DFT results

formula, space group, system, theory, remark, result
(10-10)-oriented h-zirconium ruthenium phosphide surface, P-62m, 11.1 Å film, r2SCAN, -, density of states within about 0.2 eV of the Fermi level 0.622 states/eV per atom
(001)-oriented CrB-type niobium monoboride surface, -, 9.5 Å film, PBEsol, -, density of states within about 0.2 eV of the Fermi level 0.302 states/eV per atom
AlFe, Pm-3m, "(110) surface, 8.0 Å film", PBEsol, -, density of states within about 0.2 eV of the Fermi level 0.970 states/eV per atom; spin polarisation near the Fermi level -57.91 %; largest spin moment on one atom 1.964 μB
Ru, -, "(0001) film, about 13 Å thick", PBE, -, density of states within about 0.2 eV of the Fermi level 0.970 states/eV per atom
(110)-oriented Hf1 Si2 Ti1 surface, P2_1/m, 15.1 Å film, PBE, -, density of states within about 0.2 eV of the Fermi level 0.577 states/eV per atom
(100)-oriented Fe1 Ni1 surface, Pmmn, 5.0 Å film, r2SCAN, -, density of states within about 0.2 eV of the Fermi level 0.933 states/eV per atom; spin polarisation near the Fermi level -67.02 %; largest spin moment on one atom 3.150 μB
Au1 Co1 Fe2, Pmmm, -, PBE, -, density of states within about 0.2 eV of the Fermi level 0.747 states/eV per atom; mean Fermi velocity 3.382 10⁵ m/s; spin polarisation near the Fermi level -51.76 %; shear modulus (Hill average) 49.95 GPa; Young's modulus (Hill average) 135.6 GPa; largest spin moment on one atom 2.706 μB
(111)-oriented Mg3 Pd1 surface, Pm-3m, 4.8 Å film, PBEsol, doubtful, density of states within about 0.2 eV of the Fermi level 0.565 states/eV per atom
(010)-oriented Hf1 N2 Ti1 surface, C2/m, 4.6 Å film, LDA, -, density of states within about 0.2 eV of the Fermi level 0.621 states/eV per atom
(010)-oriented Ge1 Si1 W1 surface, Cmcm, 12.1 Å film, PBE, -, density of states within about 0.2 eV of the Fermi level 0.519 states/eV per atom
(100)-oriented B1 La1 Ni1 P1 surface, P4/nmm, 10.1 Å film, r2SCAN, -, density of states within about 0.2 eV of the Fermi level 0.389 states/eV per atom
(010)-oriented Ge2 Nb1 Ti1 surface, Cmmm, 7.0 Å film, PBEsol, -, density of states within about 0.2 eV of the Fermi level 0.759 states/eV per atom
Ca3 Sr1, Pm-3m, -, r2SCAN+D4, -, density of states within about 0.2 eV of the Fermi level 1.226 states/eV per atom
(101)-oriented Cs1 Mn2 P2 surface, I4/mmm, 3.7 Å film, PBE, doubtful, density of states within about 0.2 eV of the Fermi level 0.291 states/eV per atom; spin polarisation near the Fermi level -37.35 %
PdNi3GeSi, P21/m, "(010) surface, 7.5 Å film", PBE, -, density of states within about 0.2 eV of the Fermi level 0.619 states/eV per atom
Cu (copper), Fm-3m, "(111)-oriented surface, 10.3 Å film", PW91, -, density of states within about 0.2 eV of the Fermi level 0.315 states/eV per atom